Calculated properties

Calculations on CoKSe₂ in R3m, no. 160 with HSE06 yield a cell volume per atom of 21.2 Å³ per atom.